When the Cd2Zn3S2Te3(11-20) surface [#160] (8.4 Å thick film) is calculated with HSE, the ionization potential (IP) is 5.94 eV.

When the Sr3GeO(100) surface [#62] (3.5 Å thick film) is calculated with HSE, the ionization potential (IP) is 2.68 eV.

When a sheet of In4Se3S [#6] (1-layer slab) is calculated with rVV10 (remark: doubtful), the ionization potential (IP) is 6.11 eV.

We ran HSE06@PBE on the scheelite-type CaMoO4(001) surface (11.3 Å thick film) and found that its ionization potential (IP) is 8.56 eV.